DFT results

C5 Ta2 Zr4 (space group C2/m, monoclinic)
functional: r2SCAN+D3(BJ)-ATM
V/N: 13.4 Å³/atom

Cu1 Hf1 Pd1 (space group I4mm, tetragonal), (110) face, thickness t = 9.5 Å
functional: HSE
electronic density of states near the Fermi level (within about 0.2 eV): 0.370 states/eV per atom